Formula, Space group, Theory, Volume [Å³/atom]
TaScN2O, "P4mm, no. 99", PBEsol, 14